When Ga2AlAs3 (I-4m2) is calculated with r2SCAN meta-GGA, the volume is 22.8 Å³/atom.